First-principles data

* gallium zinc oxide (amorphous, 5 Ga per 1 Zn), O atom (bonded to 3 Ga; 2.91 Å from the defect) at an O vacancy (charge +2; the missing O was bonded to 3 Ga; nearest metals Ga at 2.2 Å, Ga at 2.3 Å, Ga at 2.4 Å, Ga at 2.9 Å and Ga at 3.3 Å): LAK on r²SCAN geometries (remark: such values missed their lab check; a learned potential made the glass) ¹⁷O NMR quadrupolar coupling parameter C_Q 5.91 MHz
* a-In–Ga–Zn–O with cation ratio In:Ga:Zn = 3:1:2, O atom (bonded to 2 In and 2 Zn; 3.36 Å from the defect) at interstitial H (charge +1; as a hydroxyl; nearest metals Zn at 2.4 Å, Zn at 2.5 Å, Zn at 2.7 Å, Zn at 2.8 Å and Ga at 3.1 Å): HSE06 on r²SCAN geometries (remark: such values missed their lab check; a learned potential made the glass; the sign means little, as η is near 1) ¹⁷O NMR quadrupolar coupling parameter C_Q 2.25 MHz
* gallium(III) arsenide (GaAs), Ga-on-As antisite neighboring a missing As atom (GaAs–VAs), charge +2, spin 1/2, about Cs symmetry, nucleus: As with 4 Ga at 2.39 to 2.47 Å, 3.98 Å from the atom with the most spin, mean of 2 alike: r²SCAN on HSE06 geometries (remark: probably depends on the cell's size; the isotropic part lacks core polarization; in a test radical the isotropic part was over 25% off the all-electron value) ⁷⁵As isotropic hfcc 10.0 MHz, axial hyperfine interaction parameter b for ⁷⁵As (where A∥ = a + 2b) 5.95 MHz
* reactant complex of the gas-phase oxidative addition Rh(EtCp)(CO) + HBr → RhH(EtCp)Br(CO), singlet: ωB97X-D3(BJ) S − ΣS(free reactants) at 298 K, 1 bar -140.0 J/(mol K), net charge of the first reactant fragment from Hirshfeld population analysis -0.16 e
* wurtzite AlN (P63mc), Ca on Al's site next to a vacancy of N, charge +1, spin 1/2, about Cs symmetry, nucleus: Al with 3 N at 1.82 to 1.85 Å, with the most spin, mean of 2 alike: DD-PBE0 on HSE06 geometries quadrupole coupling constant C$_Q$(²⁷Al) 21.8 MHz, Voronoi spin population of the atom 0.243 electrons
* gas-to-solid reaction forming one ZrSi$_2$(s) from ZrBr$_4$(g) and 2 Si$_2$H$_6$(g), with 2 SiBr$_2$(g) and 6 H$_2$(g) as by-products: optB88-vdW//rev-vdW-DF2 (remark: this method missed its lab check, putting depositions too far uphill) ZPE-uncorrected reaction energy (electronic energies only) 2.90 eV, Δ$_r$G at 200 °C, p$_i$ = 1 bar for every gas -0.05 eV, Δ$_r$G at 300 °C, p$_i$ = 1 bar for every gas -0.60 eV, Δ$_r$G at 400 °C, p$_i$ = 1 bar for every gas -1.16 eV
* SiO$_2$ layer on Si$_{0.75}$Ge$_{0.25}$(001) strained to match silicon in-plane, Si dangling bond (backed by two Si and one Ge, a model of the Pb1 centre) near the interface, 1.0 Å into the Si0.75Ge0.25 from interface 1, total charge 0, reaction: Si-F + H2O → Si-OH + HF: HISS (remark: one path at one site in one model; not checked against measurements) initial state (IS) energy with the noninteracting neutral passivated defect and H$_2$O gas molecule as the reference -0.04 eV, final-state energy minus the summed energies of the separate neutral passivated site and gas-phase H$_2$O molecule 0.37 eV
* β-gallia, missing Ga atom neighboring a H interstitial (V$_{Ga}$–H$_{i}$), on the Ga site with 4 O neighbours at a mean 1.84 Å, net spin 2 μB at charge 0 and 1 μB at charge -1, in a metastable form at charge 0: HSE06 (remark: one charge is never the lowest (negative U); the spin is unsure; such energies were too low in their lab check) vertical photoluminescence energy for electron capture at charge 0 1.63 eV, vertical optical ionization energy, electron to the conduction band, initial charge state -1 4.15 eV
* c-indium sesquioxide, Al-for-In substitution neighboring a N-for-O substitution (AlIn–NO), charge 0, spin 1/2, on the In site with 6 O at a mean 2.18 Å, about C1 symmetry, nucleus: In with 5 O at 2.14 to 2.29 Å and 1 N at 2.22 Å, 2.22 Å from the atom with the most spin: DD-PBE0 on HSE06 geometries (remark: the isotropic part lacks core polarization) ¹¹⁵In isotropic hyperfine constant -176 MHz, ¹¹⁵In anisotropic HF coupling A$_{aniso}$ (A∥ = A$_{iso}$ + 2A_aniso) -3.41 MHz
* 4H-silicon carbide, F-for-C substitution neighboring a vanadium-for-Si substitution, 4H polytype, charge +2, spin 1, on the hexagonal site of C and the quasi-cubic site of Si, about C1 symmetry, nucleus: Si with 4 C at 1.85 to 1.91 Å, 3.1 Å from the atom with the most spin, mean of 2 alike: HSE06 (remark: the isotropic part lacks core polarization) ²⁹Si Fermi contact term -12.9 MHz, axial spin-dipolar term b of the ²⁹Si A-tensor (A∥ = a$_{iso}$ + 2b) -0.90 MHz
* bare monoclinic HfO$_2$($\bar{1}$11), reaction TiCl3* → TiCl2* + Cl* (further dissociation; following TiCl4 → TiCl3* + Cl*; the grafted Ti is bonded to two O of the surface), 1.31 nm² cell: RPBE//r²SCAN+rVV10 (remark: not checked against measurements) energy of the products relative to the reactants -0.03 eV
* indium zinc oxide (amorphous, 1 In per 2 Zn), O atom (bonded to 3 In at 2.10 to 2.13 Å), defect-free, quenched sample 3: r2SCAN (remark: such values missed their lab check; a learned potential made the glass) ¹⁷O NMR quadrupolar coupling parameter C_Q -5.66 MHz, η (EFG) 0.81
* bare CoSi2(111), ending in a Si-Co-Si trilayer, C atom (bonded to N and 2 C; one of 2 alike) of intact adsorbed benzotriazole, coverage 0.91 per nm²: r²SCAN+rVV10 length of the C–N bond 1.37 Å, length of the shortest carbon–carbon bond 1.39 Å, max. C-C bond distance 1.41 Å, height relative to the topmost heavy atom of the surface before adsorption 3.0 Å
* indium zinc oxide (amorphous, 1 In per 5 Zn), O atom (bonded to 4 Zn at 1.94 to 2.03 Å), defect-free, quenched sample 3: HSE06 on r²SCAN geometries (remark: such values missed their lab check; a learned potential made the glass) ¹⁷O NMR quadrupolar coupling parameter C_Q -2.41 MHz
* bare Ta(110) slab, C atom (bonded to 3 H and Si; one of 3 alike) of intact adsorbed SiMe3(NMe2), coverage 0.81 per nm²: PBEsol ΔSCF on r²SCAN+rVV10 geometries (remark: not checked against measurements; the hole is probably overscreened in this small cell; a charge-transfer final state, so the main line may lie higher) core-level C 1s binding-energy shift (relative to C bonded to 3 H and Si in gaseous SiMe3(NMe2), after adding the adsorbate-free surface's work function) 0.37 eV
* a-In–Ga–Zn–O with cation ratio In:Ga:Zn = 5:1:6, In atom (bonded to 4 O and 1 H; to 6 O without the defect; 2.05 Å from the defect) at an O vacancy holding one H (charge -1; as H on metal; the missing O was bonded to 4 In; nearest metals In at 1.5 Å, In at 2.1 Å, In at 2.2 Å, In at 2.5 Å and Zn at 3.7 Å): r2SCAN (remark: such values missed their lab check, which had only other elements; a learned potential made the glass; it may ionize in a larger cell; metals trap two of the electrons, and in HSE06 such forms are almost never as stable as charge +1) nuclear quadrupole interaction constant C_Q(¹¹⁵In) 300 MHz, η (EFG) 0.71